First-principles data

monoclinic ZrHfLaRbO<sub>6</sub> (space group Cm, No. 8); PBE; smallest first-neighbour distance of hafnium: 2.062 Å; distance from Hf to its farthest first-shell neighbor: 2.134 Å
monoclinic NbZrHf<sub>2</sub>N<sub>4</sub> (space group P2/m, No. 10); PBE; smallest first-neighbour distance of hafnium: 2.226 Å; distance from Hf to its farthest first-shell neighbor: 2.233 Å
monoclinic NbTa<sub>2</sub>HfC<sub>4</sub> (space group P2/m, No. 10), [010]–[001] shear strain: +4.5%; r2SCAN (remark: doubtful: a label or description may not fit the structure that was computed); smallest first-neighbour distance of hafnium: 2.251 Å; distance from Hf to its farthest first-shell neighbor: 2.309 Å
Hf5N5O2 (space group C2/m); PBE; smallest first-neighbour distance of hafnium: 2.115 Å; distance from Hf to its farthest first-shell neighbor: 2.399 Å
monoclinic MoHfLi<sub>2</sub>O<sub>6</sub> (space group C2, No. 5); PBE; smallest first-neighbour distance of hafnium: 2.038 Å; distance from Hf to its farthest first-shell neighbor: 2.121 Å
HfZr3O8 (space group I-42m), +0.75% biaxial strain in the (001) plane; PBE (remark: doubtful); smallest first-neighbour distance of hafnium: 2.087 Å; distance from Hf to its farthest first-shell neighbor: 2.087 Å
monoclinic HfO2 (space group P21/c); PBE; smallest first-neighbour distance of hafnium: 2.060 Å; distance from Hf to its farthest first-shell neighbor: 2.261 Å
HfNb2N3 (space group P2/m); r2SCAN; smallest first-neighbour distance of hafnium: 2.183 Å; distance from Hf to its farthest first-shell neighbor: 2.243 Å